Task: estimate the SevenNet-0 (machine-learned potential) result for the (10-10) face of 6H-zinc(II) sulfide (7.7 Å film).
Answer: surface energy 0.76 J/m²

Q: What does PET-OMat-S (machine-learned potential) give for the (001) surface of Fe2CoO3 (space group I4/mmm) (12.6 Å film)?
A: The surface energy is 0.68 J/m².

Task: estimate the Stillinger-Weber (force field) result for the (11-20) face of ordered Cd0.5Zn0.5Se (space group R3m) (10.3 Å film).
Answer: surface energy 0.83 J/m²

Q: What does PBE give for the (010) face of TiPtSi2 (space group Pmn21) (10.9 Å film) (remark: doubtful: it includes the strain energy of another functional's geometry)?
A: The surface energy is 1.58 J/m².

Q: What does r2SCAN+rVV10 give for the (110) surface of zinc-blende GaBi (space group F-43m) (11.2 Å film) (remark: doubtful: it includes the strain energy of another functional's geometry)?
A: The surface energy is 0.52 J/m².

Q: What does MACE-MPA-0 (machine-learned potential) give for the (100) face of PtNiGeSi (space group Pmn21) (5.2 Å film)?
A: The surface energy is 1.36 J/m².

Q: What does PBEsol give for the (010) face of MnP-type palladium monogermanide (space group Pnma) (3.6 Å film)?
A: The surface energy is 1.16 J/m².

In the lab, the (110) surface of GaAs (F-43m) shows a surface energy of 0.86 J/m² (zinc-blende, (110) face).
Q: What does PBE give for the (110) surface of zinc-blende GaAs (space group F-43m) (6.1 Å film)?
A: The surface energy is 0.60 J/m².